## LaYTa<sub>2</sub>O<sub>8</sub> (C2, No. 5)
evGW0 from r2SCAN results
least direct gap by evGW0: 6.74 eV